First-principles data

## Lu2Cu4O5 [P21/m]
DFT (r2SCAN) results
computed EP at the smallest direct gap: 0.00 eV

## ordered MgTe0.5S0.5 [P6_3/mmc]
r2SCAN+rVV10 results
computed EP at the smallest direct gap: 0.50 eV

## MgP3Te [P2_1]
r2SCAN+rVV10 results
computed EP at the smallest direct gap: 1.14 eV

## TcW4TaS12 [Pmmn]
DFT (r2SCAN) results
computed EP at the smallest direct gap: 0.00 eV

## ordered KTe0.5Se0.5 [Pnma]
DFT (r2SCAN) results
computed EP at the smallest direct gap: 0.00 eV

## ordered Ba0.8Sr0.2SnO3 [P4/mmm]
r2SCAN+rVV10 results
computed EP at the smallest direct gap: 5.95 eV

## Ti5Cu12O16 [I23]
DFT (r2SCAN) results
computed EP at the smallest direct gap: 0.02 eV

## ZnGe4Se5 [R3m]
DFT (r2SCAN) results
computed EP at the smallest direct gap: 0.33 eV